Calculated properties

With DFT (r2SCAN), we obtain for W2Re2Os2BeB2 [Pbcn, No. 60] a formation energy from the elements of -0.22 eV atom⁻¹.

With DFT (r2SCAN), we obtain for UCo2P2 [P4/nmm, No. 129] a formation energy from the elements of -0.89 eV atom⁻¹.

Calculations on Tl2Cu2MgO4 [I4/mmm, No. 139] with r2SCAN+rVV10 yield a formation energy from the elements of -1.10 eV atom⁻¹.

Calculations on Li2VSiO5 [P4/nmm, No. 129] with r2SCAN+U yield a formation energy from the elements of -2.73 eV atom⁻¹.

With r2SCANh, we obtain for Ac2SeF4 [P4mm, No. 99] a formation energy from the elements of -3.94 eV atom⁻¹.

With DFT (r2SCAN), we obtain for K3NiSiO5 [P-1] a formation energy from the elements of -1.97 eV atom⁻¹.

With DFT (r2SCAN), we obtain for LaRu2P2 [I4/mmm, No. 139] (no spin) a formation energy from the elements of -1.16 eV atom⁻¹.

In the lab, MgS (rock-salt, Fm-3m) shows a formation enthalpy of -351 kJ/mol, or -1.82 eV/atom (298 K). With DFT (r2SCAN), we obtain for wurtzite MgS a formation energy from the elements of -1.65 eV atom⁻¹.

Calculations on Ba2Cu3O5 [Imm2] with DFT (r2SCAN) yield a formation energy from the elements of -1.57 eV atom⁻¹.

Calculations on ZrFeP [Pnma, No. 62] with DFT (r2SCAN) yield a formation energy from the elements of -1.02 eV atom⁻¹.

Calculations on ScPuS3 [Pnma, No. 62] with r2SCAN+rVV10 yield a formation energy from the elements of -2.17 eV atom⁻¹.

Calculations on Sc2CoNi [Fm-3m, No. 225] with DFT (PBE) yield a formation energy from the elements of -0.42 eV atom⁻¹.

With r2SCAN+rVV10, we obtain for SbAsTe3 [R3c, No. 161] a formation energy from the elements of 0.03 eV atom⁻¹.

With DFT (r2SCAN), we obtain for LiAgS [P42/ncm, No. 138] a formation energy from the elements of -0.83 eV atom⁻¹.

With DFT (PBE), we obtain for Li2MgTiO4 [P4/nmm] a formation energy from the elements of -2.63 eV atom⁻¹.

Calculations on NaMg2PCl2 [P-3m1, No. 164] with r2SCAN+rVV10 yield a formation energy from the elements of -1.59 eV atom⁻¹.